First-principles data

Task: estimate the r2SCAN result for MoTeO$_6$ [No. 148].
Answer: theoretical VBM–CBM gap 2.0 eV